- Pb6SSe4Te in P1, neutral Li interstitial, 36-atom cell, from the pure elements: DFT-r2SCAN (remark: doubtful) formation energy -0.54 eV